First-principles data

compound & symmetry & functional & ΔH$_{f}$ [eV atom⁻¹] \\
\hline
InBNSb & Pmm2, orthorhombic & PET-MAD-S 1.6 (machine-learned potential) & -0.01 \\